1. zinc blende GaP, -0.75% biaxial strain in the (001) plane: r2SCAN meta-GGA CBM effective mass 0.31 m₀ [measured: GaP (F-43m): electron mass 0.25 m_e (n-type, cyclotron mass, B along [100], pulsed-field cyclotron resonance)]
2. CCaN2 (space group No. 166): r2SCAN meta-GGA CBM effective mass 0.60 m₀
3. zinc-blende ZnS (space group F-43m): revPBE+D3(BJ) CBM effective mass 0.18 m₀ [measured: electron mass 0.34 m_e (zincblende, average mass at zone centre)]
4. zinc blende BP: DFT-LDA CBM effective mass 0.31 m₀ [measured: electron mass 0.67 m_e (zincblende, 300 K)]
5. Nb2Fe2SbAs (space group P-4m2): revTPSS CBM effective mass 0.28 m₀
6. half-Heusler NiSbY: DFT (PBEsol) (remark: doubtful: the gap is so narrow that the bands may be inverted) CBM effective mass 0.75 m₀
7. AlGeHSr (space group No. 156), +1% biaxial strain in the (0001) plane: GLLB-SC CBM effective mass 0.25 m₀
8. Ga2BP3 (space group P3m1): r2SCAN meta-GGA (remark: doubtful) CBM effective mass 0.25 m₀
9. A-La2O3, -3.6% uniaxial strain along [0001], other dimensions held: DFT (PBEsol) CBM effective mass 1.17 m₀
10. B3InN4 (space group No. 215): PBE+D3(BJ) CBM effective mass 0.90 m₀
11. antifluorite Li2Se (space group No. 225): LDA+SOC CBM effective mass 0.36 m₀
12. B4 MgSe: PW91 CBM effective mass 0.20 m₀
13. rutile SnO2 (space group P42/mnm), at 12 GPa: revPBE+D3 CBM effective mass 0.17 m₀ [measured: SnO2 (P42/mnm) at ambient pressure: electron mass 0.3 m_e (density-of-states)]
14. fluorite CdF2 (space group Fm-3m): DFT-LDA CBM effective mass 0.37 m₀ [measured: electron mass 0.4 m_e]
15. B2 BrCs: DFT (PBE) CBM effective mass 0.32 m₀
16. Rb2Sb2Al2O7 (space group P-3m1): r2SCAN+rVV10 CBM effective mass 0.68 m₀
17. w-AsB: DFT (PBEsol) CBM effective mass 0.31 m₀
18. cubic CdTe, at 1 GPa: DFT (PBE) CBM effective mass 0.06 m₀ [measured: CdTe (cubic, F-43m) at ambient pressure: electron mass 0.096 m_e]
19. K2NiF4-type O4Sr2Ti: WC (remark: doubtful) CBM effective mass 0.58 m₀
20. Al2CdS4 (space group No. 227), on the lattice of ZnAl2S4: r2SCAN meta-GGA CBM effective mass 0.42 m₀
21. HfSiC2 (space group R3m), +2% uniaxial strain along [0001], other dimensions held: r2SCAN meta-GGA (remark: doubtful) CBM effective mass 0.63 m₀
22. rock salt ClCs: r2SCAN meta-GGA CBM effective mass 0.42 m₀
23. Sr3Ga3SiGe2H3 (space group R3): DFT (PBE) (remark: doubtful) CBM effective mass 0.05 m₀
24. CaAl2C2 (space group P-3m1): r2SCAN meta-GGA CBM effective mass 0.39 m₀